DFT results

Q: What does r2SCAN give for a Ga atom (bonded to 5 O at 1.86 to 2.14 Å) in amorphous In-Ga-Zn-O (In:Ga:Zn = 5:1:6) (defect-free, melt-quenched sample 2) (remark: such values missed their lab check; a learned potential made the glass)?
A: The ⁷¹Ga quadrupole coupling constant (C_Q) is -22.7 MHz and the asymmetry ηQ of the quadrupole coupling tensor is 0.55.

Q: What does ωB97M-V//r2SCAN+rVV10 with a CCSD(T) cluster correction give for the reaction O-SiMe3* + H → O-SiMe2(CH2)* + H2 (hydrogen abstraction by a radical; following O-H* + SiMe3(NMe2) → O-SiMe3* + HNMe2; the grafted Si is bonded to one O of the surface) on OH-terminated α-cristobalite SiO₂(101), 4.9 single SiOH/nm² (lateral cell area of 1.63 nm²) (remark: not checked against measurements)?
A: The energy of adsorption before reaction, with negative values for bound states is 0.01 eV, the energy of reaction between isolated reactants and isolated products is -0.10 eV, the reaction energy ΔE, separated reactants → adsorbed products (before desorption) is -0.12 eV and the energy of desorption of the gaseous product is 0.02 eV.

Task: estimate the ωB97M-V//r2SCAN+rVV10 result for HfCl4 adsorbed on a full inhibitor layer of acetic acid (bound by AcOH + OH* → C2H3O2* + H2O; 5.4 per nm²), less one molecule per cell, on OH-terminated amorphous Al₂O₃ (7.2 OH nm⁻²) (slab cell with a surface area of 1.11 nm²) (remark: not checked against measurements; includes a rearrangement of the surface; one patch of a glass that a learned potential made; the reference layer relaxed to a lower form; the slab has a lower form).
Answer: adsorption energy of the intact molecule, negative when bound -1.91 eV

Q: What does r2SCAN + T-matrix and Boltzmann transport give for V on C's site in 4H-SiC (P63mc) (4H polytype, quasi-cubic (k) C site, charge +3, V relaxed off the site, like an interstitial beside a vacancy, no free-carrier scattering, 1e20 defects/cm³) (remark: this method missed its lab check on dopants that give free carriers; the defect's scattering is probably a little low)?
A: The average inverse relaxation time for phonon-defect scattering at 2 THz (force-constant change ΔK only) is 0.53 ns⁻¹, the average inverse relaxation time for phonon-defect scattering at 3 THz (force-constant change ΔK only) is 3.9 ns⁻¹, the average inverse relaxation time for phonon-defect scattering at 4 THz (force-constant change ΔK only) is 26 ns⁻¹, the average inverse relaxation time for phonon-defect scattering at 6 THz (force-constant change ΔK only) is 150 ns⁻¹, the average inverse relaxation time for phonon-defect scattering at 8 THz (force-constant change ΔK only) is 180 ns⁻¹ and the average inverse relaxation time for phonon-defect scattering at 12 THz (force-constant change ΔK only) is 230 ns⁻¹.

Task: estimate the HISS result for a •As≡Ga3 center near the interface of HfO₂ on GaAs(110) (1.2 Å into the GaAs from interface 2, the lower (110) face of GaAs against HfO2, total charge 0, reaction: As• + H2 → As-H + H) (remark: one path at one site in one model; the dangling bond's spin starts on another atom; the released atom ends up bonded, not free; not checked against measurements).
Answer: energy barrier from the initial state to the transition state 0.93 eV, reverse energy barrier 1.08 eV and ΔE_rxn -0.15 eV

Task: estimate the PBEsol result for rutile TiO2 with 1 Sc for Ti and 1 F for O in 16 formula units (lowest arrangement found, stress-free, space group Cm, the ideal rutile cell's axes a ≤ b, single domain at 0 K and fixed strain) (remark: the same calculation in r2SCAN+rVV10 missed its lab check; functionals disagree on how polar it is; seems to include a switch that may be irreversible; the cell is polar, so this may be a frozen ferroelectric's response; undoped rutile TiO2 comes out much too soft).
Answer: differential permittivity along c averaged over fields from −1 to +1 MV/cm 352, induced polarization at 1 MV/cm in the stiffer direction along the c axis 20.53 μC/cm2, capacitive energy density on charging to 1 MV/cm along +c or −c, whichever is dielectrically stiffer 7.67 J/cm³, induced polarization at 1 MV/cm in the softer direction along the c axis 41.54 μC/cm2 and stored energy density at 1 MV/cm along c (softer field polarity) 8.95 J/cm³

Task: estimate the TASK on r2SCAN geometries result for Si3Ge (P-4m2) with P on 0.694% of the Si sites (2.5×10²⁰ cm⁻³) (ordered alloy, periodic array of neutral dopants, site beside 4 Si, at the undoped r2SCAN lattice, site symmetry -42m, no spin-orbit coupling) (remark: the same calculation in HSE06 missed its lab check; another form is close in energy, and other methods may prefer it).
Answer: c-axis optical effective mass of the undoped host at the same electron density in the rigid-band approximation 0.321 mₑ and optical effective mass for E ⊥ c (pure host, rigid bands, equal electron count) 0.557 mₑ

Task: estimate the r2SCAN result for C_O in W(110)/m-HfO₂(010)/W(110) (O excess of 5.6 nm⁻²) (1.5 Å from the terminating plane of the electrode at interface 1, local bonding 2 Hf + 2 W, density per area 9.4×10¹³ cm⁻²) (remark: one site in one model).
Answer: Bader electron transfer from the defect to the electrode -0.42, nearest-neighbour distance of the C atom (C–W) 2.03 angstrom and Bader charge on C -1.64 e

Q: What does ωB97M-V//ωB97X-D3(BJ) give for gas-phase dissociative attachment (e + ScH₂(OH) → OH⁻ + ScH₂) (remark: not checked against measurements)?
A: The thermochemical threshold Eth(0 K) is 3.85 eV.

Q: What does HSE06 give for a F interstitial defect in tetragonal rutile SnO₂ (chemical potentials referenced to the elemental phases) (remark: a lower state may be missing; not checked against measurements)?
A: The energy of formation for net charge -1 with the electron chemical potential at the VBM is 3.38 eV.

Q: What does harmonic transition-state theory on r2SCAN+rVV10//rev-vdW-DF2 give for the reaction CH2CHCH2* + O* → CH2CHCH* + OH* on Mo(110) (remark: the same calculation in rev-vdW-DF2 missed its lab check on barriers)?
A: The log₁₀(k1/s⁻¹), forward step, per site with θ = 1 for each adsorbed reactant, T = 200 °C is -0.9, the log₁₀(k1/s⁻¹), forward step, per site with θ = 1 for each adsorbed reactant, T = 300 °C is 1.5, the log₁₀(k1/s⁻¹), forward step, per site with θ = 1 for each adsorbed reactant, T = 400 °C is 3.3 and the log10 of the backward rate constant in site⁻¹ s⁻¹ at 300 °C and unit coverages is 8.1.

Task: estimate the rev-vdW-DF2 result for SiClN(C(CH₃)(NCH(CH₃)₂))(CH(CH₃)₂)* → iPr-amd* + SiCl* on the Si-terminated NiSi₂(111) surface (iPr-amd: N,N'-diisopropylacetamidinate) (remark: the barrier may be too low, as DFT didn't follow the whole path).
Answer: d(N–Si) at the transition state for the bond being cleaved 2.91 angstrom, imaginary frequency of the transition state (magnitude, rigid slab) 38 cm^-1, q_ads(TS), net Bader charge -0.76 e and change in forward activation energy on including zero-point energy -0.07 eV

Q: What does HSE06 on r2SCAN+rVV10 geometries give for rs-AlN with 16.7 cation% Ca and 16.7 cation% Hf (0 GPa, Al₃₂Ca₈Hf₈N₄₈ quasirandom supercell, single configuration) (remark: this method missed its lab check)?
A: The calculated band gap (counting any defect levels) is 2.75 eV.

Task: estimate the TASK on r2SCAN geometries result for W-substituted β-Ga₂O₃ (C2/m, W on Ga sites, W/(W+Ga) = 4.17 at.%, 1.6×10²¹ cm⁻³) (periodic supercell, dopant charge state q = 0, site next to 6 O, undoped r2SCAN cell parameters, site point group m, SOC not included) (remark: not checked against measurements).
Answer: M_tot per dopant 3 Bohr magnetons, magnetisation projected onto the W atom 2.40 Bohr magnetons and magnetic moment on the neighbours of W 0.01 Bohr magnetons

Q: What does harmonic transition-state theory on r2SCAN+rVV10//rev-vdW-DF2 give for the reaction C2H2* → 2 CH* on Al-terminated γ-TiAl(110) (remark: the same calculation in rev-vdW-DF2 missed its lab check on barriers; the slab's lower magnetic state isn't used)?
A: The log10 k_fwd (s⁻¹) at 200 °C is 10.1, the log10 k_fwd (s⁻¹) at 300 °C is 10.7, the log10 k_fwd (s⁻¹) at 400 °C is 11.1, the log10 of the backward rate constant in site⁻¹ s⁻¹ at 300 °C and unit coverages is 4.6 and the log10 of the reactive sticking coefficient at 300 °C is 0.0.

Task: estimate the r2SCAN result for Co dopant at the fcc-Cu Σ17[001](410) STGB (0.79 nm² per solute atom) (remark: not checked against measurements).
Answer: E(solute at its most stable site on either fracture surface) − E(solute on a substitutional site in bulk Cu) 0.01 eV

Task: estimate the rev-vdW-DF2 result for the reaction of SiH₄* with Cl* to form SiH₃* and HCl* on Si-terminated C49-TiSi₂(021) (cell with a < c < b) (remark: not checked against measurements).
Answer: surface reaction energy ΔE, each adsorbate in its own cell 0.51 eV

Task: estimate the ωB97M-V//ωB97X-D3(BJ) result for gas-phase TiCl₄(OH₂) fragmentation yielding TiCl₄ and H₂O (remark: not checked against measurements).
Answer: BDE at 0 K 0.32 eV

Q: What does ωB97M-V without VV10//ωB97X-D3(BJ) give for gaseous La(NH2)2 (name: diamidolanthanum) (remark: not checked against measurements)?
A: The mean static electronic polarizability volume α′ is 28.2 Å3.

Q: What does PBEsol ΔSCF on r2SCAN+rVV10 geometries give for an F atom (bonded to Mg of the surface; accepting an H bond from O) of reacted HF (split into F (on Mg) and H (on O)) on pristine MgO (100) facet (0.71 nm⁻² coverage) (remark: not checked against measurements; other products may be lower)?
A: The F 1s core-level shift with respect to H-bound F in gaseous HF is -6.28 eV.

Task: estimate the CCSD(T)//ωB97X-D3(BJ) result for the Ag + H dissociation channel of the isolated AgH molecule (remark: not checked against measurements).
Answer: BDE at 0 K 2.29 eV

Q: What does LAK on r2SCAN geometries give for a Zn atom (bonded to 4 O at 1.94 to 2.08 Å) in amorphous In-Ga-Zn-O (In:Ga:Zn = 4:1:1) (defect-free, melt-quenched sample 3) (remark: such values missed their lab check; a learned potential made the glass)?
A: The nuclear quadrupole coupling constant C_Q of ⁶⁷Zn is 14.9 MHz.

Q: What does a collision-limit estimate on CCSD(T)//PBE0-D3(BJ) give for the gas-phase reaction AlH2(vinyl) → AlH2 + vinyl (remark: not checked against measurements)?
A: The common logarithm of an upper bound on the high-pressure-limit rate constant in s⁻¹ at 200 °C is -23.7, the common logarithm of an upper bound on the high-pressure-limit rate constant in s⁻¹ at 300 °C is -16.4 and the common logarithm of an upper bound on the high-pressure-limit rate constant in s⁻¹ at 400 °C is -11.3.

Q: What does rev-vdW-DF2 give for α-AlF₃?
A: The maximum phonon frequency without non-analytical term correction (NAC) is 732 cm^-1, the ZPE is 0.069 eV per atom and the lattice vibrational entropy at T = 298 K per mol of formula units is 68.4 J/(mol K).

Q: What does PBEsol + Boltzmann transport with a constant mean free path give for ScRu₃C (Pm3̄m, #221) (r2SCAN-relaxed structure) (remark: not checked against measurements)?
A: The transverse ordinary magnetoresistance Δρ/ρ0 (three-axis mean, B × mean free path = 100 T·nm) is 1.4 %, the transverse ordinary magnetoresistance Δρ/ρ0 (three-axis mean, B × mean free path = 1000 T·nm) is 33 %, the relative resistivity change from orbital motion in a longitudinal magnetic field, averaged over three axes at Bℓ = 100 T nm is 0.56 % and the relative resistivity change from orbital motion in a longitudinal magnetic field, averaged over three axes at Bℓ = 1000 T nm is 4.1 %.

Q: What does LDA + Landauer transport give for Co at the (11-22)[1-100] symmetric tilt grain boundary in hcp Ru (substituting for Ru, 1.06 solute atoms per nm²) (remark: the same calculation in r2SCAN missed its lab check on pure metals' clean boundaries; what a magnetic solute adds depends strongly on the functional; the functionals differ on the solute's moment; may not be converged; its magnetic state is unsure)?
A: The spin-up areal resistance is 0.812 fΩ m² and the RA_↓ is 0.812 fΩ m².

Q: What does r2SCAN-D4//ωB97X-D3(BJ) give for the gas-phase ion-pair formation e⁻ + Ru(C2Me2)(CO)4 → Ru(C2Me2)(CO)3⁻ + CO⁺ + e⁻ (C2Me2: 2-butyne) (remark: not checked against measurements)?
A: The thermochemical threshold Eth(0 K) is 13.40 eV.

Task: estimate the transition-state theory on rev-vdW-DF2//r2SCAN+rVV10 result for the reaction C2F3O2* + H2 → CF3COOH + H* at a full inhibitor layer of CF3COOH (bound by CF3COOH + NH2* → C2O2F3* + NH3; 3.4 per nm²) on amorphous Si₃N₄ with 4.3×10¹⁴ cm⁻² NH₂ and 4.3×10¹⁴ cm⁻² NH (1.16 nm² supercell, gas pressure 10 Pa) (remark: r2SCAN+rVV10 missed its lab check on layers' densities and losses; its edge-sharing tetrahedra may be unusually reactive; one patch of a glass that a learned potential made; the slab has a lower form).
Answer: Arrhenius activation energy of the reaction from the adsorbed state at 250 °C 1.91 eV, log k (base 10, k in s⁻¹) for the surface reaction from the adsorbed state at 250 °C -8.4, log10 of the reverse rate constant in s⁻¹ at 250 °C -2.5, Arrhenius desorption energy E_des of the gaseous product, T = 250 °C 0.71 eV, log10 of the desorption rate constant of the gaseous product in s⁻¹ at 250 °C 10.2 and log10 of the reactive sticking coefficient at 250 °C -20.8

Q: What does RPBE-D3//r2SCAN+rVV10 give for Pt(MeCp)Me3 adsorbed on bare monoclinic ZrO2(-111) (0.75 intact molecules per nm²) (remark: not checked against measurements)?
A: The adsorption energy, defined as E(adsorbate/surface) − E(surface) − E(free adsorbate) is -0.95 eV.

Task: estimate the HSE06 on r2SCAN geometries result for an In atom (neighbours O at 2.03, 2.05, 2.14, 2.16 and 2.46 Å; nearest metal Zn at 2.90 Å; 4.42 Å from the defect) at an O vacancy (charge +1; the missing O was bonded to 2 In, 1 Ga and 1 Zn; nearest metals Ga at 1.8 Å, Zn at 2.0 Å, In at 2.5 Å, In at 3.0 Å and Ga at 3.5 Å) in amorphous In-Ga-Zn-O (In:Ga:Zn = 5:1:3) (remark: a learned potential made the glass; this form is never the stable one in HSE06).
Answer: s-orbital spin population in the atom's PAW sphere -0.001 electrons, p-projected spin density integrated over the atomic PAW sphere -0.001 electrons and d-orbital spin population in the atom's PAW sphere 0.000 electrons

Q: What does harmonic transition-state theory on r2SCAN+rVV10//rev-vdW-DF2 give for the conversion of Co(CH₃C(O)CHC(CH₂)O)(acac)* to Co(acac)* plus CH₃C(O)CHC(CH₂)O* on a CoSi(100) slab with a mixed Co/Si top layer (acac: acetylacetonate) (remark: the same calculation in rev-vdW-DF2 missed its lab check on barriers; the energy of spin polarization is rev-vdW-DF2's; DFT didn't follow the whole path; the slab's lower magnetic state isn't used)?
A: The log10 k_fwd (s⁻¹) at 200 °C is 0.5, the log10 k_fwd (s⁻¹) at 300 °C is 2.8, the log10 k_fwd (s⁻¹) at 400 °C is 4.4 and the log10 of the backward rate constant in site⁻¹ s⁻¹ at 300 °C and unit coverages is -3.0.

Q: What does harmonic transition-state theory on r2SCAN+rVV10//rev-vdW-DF2 give for the reaction AlH(dmap)* → AlH* + dmap* on Al/Ni-terminated NiAl(110) (dmap: 1-dimethylamino-2-propoxide) (remark: the same calculation in rev-vdW-DF2 missed its lab check on barriers)?
A: The log10 k_fwd (s⁻¹) at 200 °C is -4.4, the log10 k_fwd (s⁻¹) at 300 °C is -1.2, the log10 k_fwd (s⁻¹) at 400 °C is 1.0 and the log10 of the backward rate constant in site⁻¹ s⁻¹ at 300 °C and unit coverages is 6.3.